According to ωB97X-D3(BJ), gas-phase ligand exchange between Hf(CH3)I3 and Al(CH3)3 to form Hf(CH3)2I2 and Al(CH3)2I has a new Hf–C bond length in the first product of 2.18 angstrom, a Mayer bond order of the first product's new hafnium–carbon bond of 1.09, a Hirshfeld partial charge on the Hf atom of the first product of 0.60 e, an Al-I bond length in the second product (bond formed by the reaction) of 2.47 angstrom, a Mayer bond order of the new Al-I bond in the second product of 1.13 and a Hirshfeld partial charge q(Al) in the second product of 0.53 e.

According to ωB97X-D3(BJ), the gas-phase reaction Hf(N(CH3)2)3Cp + cyclo[NHSiH2NHSiH2] → Hf(NHSiH2NHSiH2(cyclo[CHCHCHCHCH]))(N(CH3)2)3 (second reactant: a molecular model of a silazane ring of two Si; surface modeled: silicon nitride) (remark: the new group bends back onto the metal, which a surface may not allow) has a separation in the product of the hafnium and carbon atoms whose bond was cleaved of 5.23 angstrom, a MBO(Hf···C) for the cleaved bond in the product of 0.00, a length of the newly formed Hf–N bond in the product of 2.11 angstrom, a Mayer bond index for the Hf-N bond formed in the product of 0.92, a length of the newly formed Si–C bond in the product of 1.91 angstrom and a Mayer bond index for the Si-C bond formed in the product of 0.90.

At the ωB97X-D3(BJ) level, gas-phase ligand exchange between HfI4 and Al(C2H5)3 to form Hf(C2H5)I3 and Al(C2H5)2I shows a new Hf–C bond length in the first product of 2.15 angstrom, a Mayer bond order of the first product's new hafnium–carbon bond of 1.07, a Hirshfeld partial charge on the Hf atom of the first product of 0.46 e, an Al-I bond length in the second product (bond formed by the reaction) of 2.47 angstrom, a Mayer bond order of the new Al-I bond in the second product of 1.15 and a Hirshfeld partial charge q(Al) in the second product of 0.51 e.

At the ωB97X-D3(BJ) level, gas-phase ligand exchange between Hf(CH3)2I2 and Al(CH3)3 to form Hf(CH3)3I and Al(CH3)2I shows a new Hf–C bond length in the first product of 2.20 angstrom, a Mayer bond order of the first product's new hafnium–carbon bond of 1.04, a Hirshfeld partial charge on the Hf atom of the first product of 0.70 e, an Al-I bond length in the second product (bond formed by the reaction) of 2.47 angstrom, a Mayer bond order of the new Al-I bond in the second product of 1.13 and a Hirshfeld partial charge q(Al) in the second product of 0.53 e.

According to ωB97X-D3(BJ), the gas-phase protolysis Hf(N(CH3)2)3Cp + HI → Hf(N(CH3)2)3I + CpH has a length of the first reactant's hafnium–carbon bond undergoing reaction of 2.51 angstrom, a Hf-C Mayer BO (reacting bond, reactant 1) of 1.60, a Hf partial charge in the first reactant (Hirshfeld scheme) of 0.63 e, a reacting H-I bond distance in reactant 2 of 1.61 angstrom and a H–I Mayer bond order in the second reactant (reacting bond) of 0.99.